DFT results

Compound & Symmetry & System & Theory & Remark & Result \\
\hline
ErZrSb & I4/mmm, No. 139 & (001) slab, top layer Er, then Sb & r²SCAN & - & work function 2.53 eV \\
c-Si & - & nearest-neighbor Ge$_{Si}$–Cl$_{i}$ pair & r²SCAN & - & binding energy (positive if they attract) (Ge_Si(0) + Cl_i(+1) → Ge_Si–Cl_i(+1)) -0.02 eV \\
La$_{2}$MgNiO$_{6}$ & R$\bar{3}$, No. 148 & La$_{Mg}$ center, in the growth that favours it most & r2SCAN with HSE06 band edges & further charges may be stable & formation energy with Fermi level at valence band top (charge +1) 1.47 eV \\
ZnBeGe2N4 & I-4 & Ge vacancy, site 2d at 0 0.5 0.75, in equilibrium with the phases into which the crystal would decompose & r2SCAN with HSE06 band edges & further charges may be stable & formation energy with Fermi level at valence band top (charge -2) 11.61 eV; formation energy with Fermi level at valence band top (charge -3) 14.38 eV; formation energy with Fermi level at valence band top (charge -4) 17.71 eV \\
Bi$_{2}$Sn$_{3}$Te$_{6}$ & R$\bar{3}$m, No. 166 & (0001) slab, top layer Te, then Bi, from the bulk band edges & r2SCAN+rVV10 & - & electron affinity 4.22 eV \\
Cu$_{4}$Ge & I4/m, No. 87 & (110) slab, top layer half a layer of Ge, then Cu & r²SCAN & - & outer atoms move out from slab middle (Ge) -0.24 Å \\
ZnIn$_{2}$TeSe$_{3}$ & P1, No. 1 & Te$_{Se}$ center, site 1a at 0.65 0.62 0.75, in the growth that favours it most & r2SCAN+rVV10 with HSE06 band edges & - & formation energy with Fermi level at valence band top (charge +2) 0.59 eV; formation energy with Fermi level at valence band top (charge +1) 0.44 eV; formation energy with Fermi level at valence band top (charge 0) 0.05 eV \\
CdInAsS & R3m, No. 160 & (11$\bar{2}$0) slab, top layer CdInAsS, then CdInAsS & r2SCAN+rVV10 & - & outer atoms move out from slab middle (Cd) -0.54 Å; outer atoms move out from slab middle (In) -0.46 Å; outer atoms move out from slab middle (As) 0.40 Å; outer atoms move out from slab middle (S) -0.05 Å \\
Ba7Ir6O19 & C2/m & neutral Ir vacancy, site 4i at 0.32 0 0.23, Ir-rich & r²SCAN & - & formation energy 0.58 eV \\
BaPtP & P213 & (100) surface, ending in P over BaPt & r²SCAN & - & work function 2.98 eV \\
SrGa$_{2}$O$_{4}$ & P2$_{1}$/c, No. 14 & - & r²SCAN & - & energy above hull 0.0 meV/atom; cohesive energy 5.15 eV/atom; density 4.81 g/cm³ \\
In$_{4}$Sn$_{3}$O$_{12}$ & P1, No. 1 & (01$\bar{1}$) slab, top layer 2 O, then O, O and O, from the bulk band edges & r²SCAN & - & ionization energy 7.34 eV \\
Ga2Te5 & I4/m & Br on Te's site, site 8h at 0.19 0.33 0 & r2SCAN+rVV10 with HSE06 band edges & further charges may be stable & emission width at 300 K (hole capture at charge 0) 0.37 eV \\
Mg$_{2}$ZnSe$_{2}$S & Cmc2$_{1}$, No. 36 & Li$_{Zn}$ center & DD-RSH-CAM & further charges may be stable & transition level above valence band (+1/0) 0.42 eV; transition level below conduction band (+1/0) 3.97 eV; transition level above valence band (0/-1) 0.86 eV; transition level below conduction band (0/-1) 3.53 eV \\
3C-GaP & - & nearest-neighbor Cd$_{Ga}$–Zn$_{Ga}$ pair & HSE06 & - & binding energy (positive if they attract) (Fermi level at the valence band's top) 0.24 eV; binding energy (positive if they attract) (Fermi level at mid-gap) -0.35 eV; binding energy (positive if they attract) (Fermi level at the conduction band's bottom) -0.35 eV; binding energy (positive if they attract) (between neutral defects) 0.24 eV \\
LaCuW$_{2}$O$_{8}$ & P$\bar{1}$, No. 2 & (100) slab, top layer O, then O and LaO, from the bulk band edges & r²SCAN & - & ionization energy 4.73 eV \\
ZnGa2Se4 & P-42m & Li on Zn's site & r2SCAN with HSE06 band edges & further charges may be stable & transition level above valence band (0/-1) 0.61 eV; transition level below conduction band (0/-1) 1.56 eV \\
Hf$_{2}$ZrPt$_{4}$Sb$_{4}$ & I$\bar{4}$2m, No. 121 & Vac$_{Hf}$ center, in the growth that favours it most & r2SCAN with HSE06 band edges & - & formation energy with Fermi level in mid gap 2.22 eV \\
CaLaPS & R3m, No. 160 & (10$\bar{1}$7) slab, top layer half a layer of Ca, then P, from the bulk band edges & r2SCAN+rVV10 & - & electron affinity 2.85 eV \\
Cu3SbSe3 & Pnma & Co on Cu's site, site 4c at 0.21 0.25 0.05 & r2SCAN with HSE06 band edges & - & zero phonon line (hole capture at charge -1) 1.05 eV; relaxation energy (hole capture at charge -1) 0.24 eV; mean phonon energy (hole capture at charge -1) 20 meV; lower bound on the Huang Rhys factor (hole capture at charge -1) 11.8; classical barrier to nonradiative capture (hole capture at charge -1) 0.70 eV; emission peak if radiative (hole capture at charge -1) 0.81 eV \\
ordered Mg$_{0.75}$Cd$_{0.25}$Te & P$\bar{4}$m2, No. 115 & (114) slab, top layer Mg$_{3}$CdTe$_{4}$, then Mg$_{3}$CdTe$_{4}$, from the bulk band edges & HSE06 & - & ionization energy 6.19 eV \\
MoSn$_{2}$ & P6$_{2}$22, No. 180 & (0001) slab, top layer half a layer of Sn, then Sn & r²SCAN & - & outer atoms move out from slab middle (Sn) 0.00 Å \\
H-type La$_{2}$Si$_{2}$O$_{7}$ & - & C$_{O}$ center, site 2i at 0.3 0.9 0.98 & HSE06 & further charges may be stable & transition level above valence band (+4/+3) 2.81 eV; transition level below conduction band (+4/+3) 4.07 eV; transition level above valence band (+3/+2) 3.00 eV; transition level below conduction band (+3/+2) 3.88 eV; transition level above valence band (+2/+1) 3.06 eV; transition level below conduction band (+2/+1) 3.82 eV \\
SrB$_{2}$H$_{6}$ & R3m, No. 160 & - & r2SCAN+rVV10 & - & formation energy -0.43 eV per atom \\